DFT results

Formula; Symmetry; System; Method; Result
orthorhombic Co₃Be₂B; Cmcm; -; r2SCAN, harmonic; "lowest optical phonon at Γ (negative if imaginary) by r2SCAN 89 cm⁻¹; highest phonon at Γ without the LO shift by r2SCAN 958 cm⁻¹; lowest phonon among the waves that double the cell (negative if imaginary) by r2SCAN 51 cm⁻¹; most imaginary phonon (negative, or 0 if there is none) by r2SCAN 0 cm⁻¹; top of the phonon spectrum by r2SCAN 965 cm⁻¹; mean phonon frequency by r2SCAN 370 cm⁻¹"
monoclinic CaZrGe₂O₇; C2; element: Ca; r2SCAN, harmonic; "lowest optical phonon at Γ (negative if imaginary) by r2SCAN 50 cm⁻¹; highest phonon at Γ without the LO shift by r2SCAN 896 cm⁻¹; lowest phonon among the waves that double the cell (negative if imaginary) by r2SCAN 35 cm⁻¹; most imaginary phonon (negative, or 0 if there is none) by r2SCAN 0 cm⁻¹; top of the phonon spectrum by r2SCAN 924 cm⁻¹; mean phonon frequency by r2SCAN 385 cm⁻¹"
orthorhombic Y₂RhSi; Amm2; -; r2SCAN, harmonic; "lowest optical phonon at Γ (negative if imaginary) by r2SCAN 97 cm⁻¹; highest phonon at Γ without the LO shift by r2SCAN 308 cm⁻¹; lowest phonon among the waves that double the cell (negative if imaginary) by r2SCAN 66 cm⁻¹; most imaginary phonon (negative, or 0 if there is none) by r2SCAN 0 cm⁻¹; top of the phonon spectrum by r2SCAN 316 cm⁻¹; mean phonon frequency by r2SCAN 155 cm⁻¹"
pyrochlore Ho₂Pt₂O₇; -; element: Ho; r2SCAN, harmonic; "lowest optical phonon at Γ (negative if imaginary) by r2SCAN 79 cm⁻¹; highest phonon at Γ without the LO shift by r2SCAN 696 cm⁻¹; lowest phonon among the waves that double the cell (negative if imaginary) by r2SCAN 70 cm⁻¹; most imaginary phonon (negative, or 0 if there is none) by r2SCAN 0 cm⁻¹; top of the phonon spectrum by r2SCAN 707 cm⁻¹; mean phonon frequency by r2SCAN 373 cm⁻¹"
Mo2Si; I4/mcm; -; r2SCAN, harmonic; "lowest optical phonon at Γ (negative if imaginary) by r2SCAN 146 cm⁻¹; highest phonon at Γ without the LO shift by r2SCAN 475 cm⁻¹; lowest phonon among the waves that double the cell (negative if imaginary) by r2SCAN 118 cm⁻¹; most imaginary phonon (negative, or 0 if there is none) by r2SCAN 0 cm⁻¹; top of the phonon spectrum by r2SCAN 493 cm⁻¹; mean phonon frequency by r2SCAN 247 cm⁻¹"
monoclinic Cu₂ZnSiSe₂S₂; C2; element: Zn; r2SCAN, harmonic; "lowest optical phonon at Γ (negative if imaginary) by r2SCAN 73 cm⁻¹; highest phonon at Γ without the LO shift by r2SCAN 479 cm⁻¹; lowest phonon among the waves that double the cell (negative if imaginary) by r2SCAN 56 cm⁻¹; most imaginary phonon (negative, or 0 if there is none) by r2SCAN 0 cm⁻¹; top of the phonon spectrum by r2SCAN 501 cm⁻¹; mean phonon frequency by r2SCAN 205 cm⁻¹"
trigonal Ti₃Ta₂C₄; P3̄m1; -; r2SCAN, harmonic; "lowest optical phonon at Γ (negative if imaginary) by r2SCAN 84 cm⁻¹; highest phonon at Γ without the LO shift by r2SCAN 715 cm⁻¹; lowest phonon among the waves that double the cell (negative if imaginary) by r2SCAN 52 cm⁻¹; most imaginary phonon (negative, or 0 if there is none) by r2SCAN 0 cm⁻¹; top of the phonon spectrum by r2SCAN 723 cm⁻¹; mean phonon frequency by r2SCAN 405 cm⁻¹"
orthorhombic CaMgPt; Pnma; -; r2SCAN, harmonic; "lowest optical phonon at Γ (negative if imaginary) by r2SCAN 61 cm⁻¹; highest phonon at Γ without the LO shift by r2SCAN 268 cm⁻¹; lowest phonon among the waves that double the cell (negative if imaginary) by r2SCAN 40 cm⁻¹; most imaginary phonon (negative, or 0 if there is none) by r2SCAN 0 cm⁻¹; top of the phonon spectrum by r2SCAN 280 cm⁻¹; mean phonon frequency by r2SCAN 158 cm⁻¹"
monoclinic Sr₂Bi₂O₂S₃; C2/m; -; r2SCAN+rVV10, harmonic; "lowest optical phonon at Γ (negative if imaginary) by r2SCAN 53 cm⁻¹; highest phonon at Γ without the LO shift by r2SCAN 585 cm⁻¹; lowest phonon among the waves that double the cell (negative if imaginary) by r2SCAN 27 cm⁻¹; most imaginary phonon (negative, or 0 if there is none) by r2SCAN 0 cm⁻¹; top of the phonon spectrum by r2SCAN 603 cm⁻¹; mean phonon frequency by r2SCAN 197 cm⁻¹"
Er3Ni2Ga4; P-6; -; r2SCAN, harmonic; "lowest optical phonon at Γ (negative if imaginary) by r2SCAN 82 cm⁻¹; highest phonon at Γ without the LO shift by r2SCAN 197 cm⁻¹; lowest phonon among the waves that double the cell (negative if imaginary) by r2SCAN 56 cm⁻¹; most imaginary phonon (negative, or 0 if there is none) by r2SCAN 0 cm⁻¹; top of the phonon spectrum by r2SCAN 218 cm⁻¹; mean phonon frequency by r2SCAN 135 cm⁻¹"
orthorhombic CsCuO; Cmcm; -; r2SCAN+rVV10, harmonic; "lowest optical phonon at Γ (negative if imaginary) by r2SCAN 44 cm⁻¹; highest phonon at Γ without the LO shift by r2SCAN 633 cm⁻¹; lowest phonon among the waves that double the cell (negative if imaginary) by r2SCAN 23 cm⁻¹; most imaginary phonon (negative, or 0 if there is none) by r2SCAN 0 cm⁻¹; top of the phonon spectrum by r2SCAN 657 cm⁻¹; mean phonon frequency by r2SCAN 211 cm⁻¹"
orthorhombic strontium zinc oxide; Pnma; -; r2SCAN, harmonic; "lowest optical phonon at Γ (negative if imaginary) by r2SCAN 42 cm⁻¹; highest phonon at Γ without the LO shift by r2SCAN 652 cm⁻¹; lowest phonon among the waves that double the cell (negative if imaginary) by r2SCAN 30 cm⁻¹; most imaginary phonon (negative, or 0 if there is none) by r2SCAN 0 cm⁻¹; top of the phonon spectrum by r2SCAN 655 cm⁻¹; mean phonon frequency by r2SCAN 269 cm⁻¹"
tetragonal Hf₂Ni₂Rh₄B; I4/mmm; -; r2SCAN, harmonic; "lowest optical phonon at Γ (negative if imaginary) by r2SCAN 77 cm⁻¹; highest phonon at Γ without the LO shift by r2SCAN 634 cm⁻¹; lowest phonon among the waves that double the cell (negative if imaginary) by r2SCAN 77 cm⁻¹; most imaginary phonon (negative, or 0 if there is none) by r2SCAN 0 cm⁻¹; top of the phonon spectrum by r2SCAN 641 cm⁻¹; mean phonon frequency by r2SCAN 212 cm⁻¹"
orthorhombic Nb₄SnC₂; Cmcm; element: Nb; r2SCAN, harmonic; "lowest optical phonon at Γ (negative if imaginary) by r2SCAN 43 cm⁻¹; highest phonon at Γ without the LO shift by r2SCAN 594 cm⁻¹; lowest phonon among the waves that double the cell (negative if imaginary) by r2SCAN 34 cm⁻¹; most imaginary phonon (negative, or 0 if there is none) by r2SCAN 0 cm⁻¹; top of the phonon spectrum by r2SCAN 597 cm⁻¹; mean phonon frequency by r2SCAN 281 cm⁻¹"
orthorhombic ZnAlON; Pmc2₁; -; r2SCAN, harmonic; "lowest optical phonon at Γ (negative if imaginary) by r2SCAN 106 cm⁻¹; highest phonon at Γ without the LO shift by r2SCAN 779 cm⁻¹; lowest phonon among the waves that double the cell (negative if imaginary) by r2SCAN 87 cm⁻¹; most imaginary phonon (negative, or 0 if there is none) by r2SCAN 0 cm⁻¹; top of the phonon spectrum by r2SCAN 904 cm⁻¹; mean phonon frequency by r2SCAN 426 cm⁻¹"
stannite Ag₂CdGeSe₄; -; -; r2SCAN+rVV10, harmonic; "lowest optical phonon at Γ (negative if imaginary) by r2SCAN 20 cm⁻¹; highest phonon at Γ without the LO shift by r2SCAN 272 cm⁻¹; lowest phonon among the waves that double the cell (negative if imaginary) by r2SCAN -12 cm⁻¹; most imaginary phonon (negative, or 0 if there is none) by r2SCAN -12 cm⁻¹; top of the phonon spectrum by r2SCAN 283 cm⁻¹"